F2 I1 K1 O2 (Pca2<sub>1</sub>), (100) surface, thickness t = 8.3 Å
functional: r2SCAN meta-GGA
surface energy σ: 0.3 J/m²